Simulation summary

According to LAK + Boltzmann transport with a constant mean free path, hcp ruthenium (structure optimized with r2SCAN) (remark: the same calculation in r2SCAN missed its lab check) has a n<sub>H</sub>(295 K) from the magnitude of the mean Hall coefficient of 24.1 ×10²² cm⁻³ and a μ<sub>H</sub>/λ at 295 K (mean free path λ in nm) of 0.565 cm²/(V s). According to a collision-limit estimate on r2SCAN-D4//PBE0-D3(BJ), the gas-phase reaction [Mo(OEt)5]2 → 2 Mo(OEt)5 (remark: not checked against measurements; a ground state's spin is unsure) has a log10 of an upper bound on the high-pressure rate constant in s⁻¹ at 200 °C of 7.8, a log10 of an upper bound on the high-pressure rate constant in s⁻¹ at 300 °C of 10.2 and a log10 of an upper bound on the high-pressure rate constant in s⁻¹ at 400 °C of 11.8. According to RPBE, the V vacancy on Al/V-terminated D022 Al3V(112) (ideal cut) (remark: not checked against measurements; uses lower magnetic states in which it wasn't relaxed; this ideal face wouldn't be stable in equilibrium) has an effective formation energy (stoichiometric bulk reference, 300 °C) of 0.20 eV. At the r2SCAN level, the H-Sn pair (H<sub>i</sub>–Sn<sub>Ga</sub>) in IGZO [P2/m] (ordered-cation model, N↑ − N↓ equivalent to 1 μB at q = +1 and 0 μB at q = 0, q = +1 not in its lowest-energy configuration but a metastable one) (remark: one charge is never the lowest (negative U); the pair isn't bound at some charges; the carrier changes its orbital on the way; such barriers missed their lab check, and real ones can be far lower) shows an electron capture barrier E<sub>b</sub> (classical, CCD, initial charge state q = +1) of 0.01 eV, a Marcus electron-capture barrier, q = +1 of 0.04 eV and an E<sub>b</sub> (Marcus), hole capture, q = 0 of 0.07 eV. At the HSE06 level, B on Si's site in Si2N2O [Cmc21] (charge 0, spin 1/2, about C1 symmetry, nucleus: B with 1 O at 1.45 Å and 3 N at 1.56 to 1.70 Å, part of the defect, 1.7 Å from the atom with the most spin) (remark: in a test radical the isotropic part was over 25% off the all-electron value) shows an A(¹¹B) principal value (smallest in magnitude) of -8.09 MHz, a boron-11 HFC principal value (second largest in magnitude) of -12.6 MHz, a ¹¹B hyperfine tensor eigenvalue of largest magnitude of -13.7 MHz and a core polarisation term of the ¹¹B isotropic HFCC of 1.67 MHz. According to G0W0 from r2SCAN + r2SCAN relaxation energies, In at the Y position (InY) in bixbyite yttrium oxide (lattice site of multiplicity 8 and Wyckoff letter a, bonded to 6 O, bond lengths averaging 2.28 Å) (remark: the host's gap may be too narrow; not converged with the cell's size; not checked against measurements) has a (0/-2) CTL above the VBM of 5.13 eV. According to ωB97M-V without VV10//ωB97X-D3(BJ), gaseous SnCl2(NH3) (name: amminedichlorotin) has a net dipole moment of 5.47 D. At the HSE06-D3(BJ)//r2SCAN+rVV10 level, the reaction H* + H* → H2(g) (recombinative desorption) at neighbouring atoms of two dimers in one row (Ge-H and Ge-H) on H-covered Ge(001)-2×1, with one Sn atom as the first atom's partner in its dimer (2.56 nm² cell) (remark: not checked against measurements) shows a net reaction energy to the desorbed, separated products of 1.61 eV, a surface reaction energy excluding product desorption of 1.50 eV and a desorption energy of the volatile product of 0.10 eV. At the scalar-relativistic PBE0 level, a two-atom system of uncharged Mg and Cu in free space (lowest-energy electronic solution found, vs. two non-interacting atoms) (remark: not checked against measurements) shows a potential energy of interaction with the atoms 0.45 Å apart of 936.8 eV, a potential energy of interaction with the atoms 0.5 Å apart of 687.8 eV, a potential energy of interaction with the atoms 0.6 Å apart of 394.9 eV, a potential energy of interaction with the atoms 0.7 Å apart of 240.4 eV, a potential energy of interaction with the atoms 0.8 Å apart of 146.3 eV and a potential energy of interaction with the atoms 0.9 Å apart of 87.98 eV. According to rev-vdW-DF2, an ordered monolayer of the alcohol C8H18O (R-OH → RO* + ½ H2, R = octyl) on (111) face of bare copper (5.21 molecules per square nanometre, with 2 in the computational cell) (remark: this kind of calculation missed its lab check) has a SAM thickness (uncoated surface's top atom to molecules' top atom, H atoms excluded) of 10.7 Å. At the RPBE ΔSCF on r2SCAN+rVV10 geometries level, a surface Ir atom (bonded to 9 Ir, and to 2 C of the adsorbate; 0.2 Å above the adsorbate-free surface's top heavy atom) beside intact adsorbed hexafluoroacetylacetone (enol) on clean (111) surface of iridium (coverage 0.98 × 10¹⁴ cm⁻²) (remark: its lab check passed, but had no case like this) shows a binding energy of the Ir 4f7/2 photoemission line (zero at the Fermi level, calibrated using one measured line) of 60.73 eV and a ΔE<sub>B</sub>(Ir 4f7/2) relative to the substrate line of -0.08 eV. At the LAK on r2SCAN geometries level, an In atom (bonded to 5 O at 2.05 to 2.17 Å) in amorphous In-Ga-Zn oxide (In:Ga:Zn = 5:1:3) (defect-free, quenched sample 3) (remark: such values missed their lab check, which had only other elements; a learned potential made the glass) shows a quadrupole coupling constant C_Q of ¹¹⁵In of -175 MHz.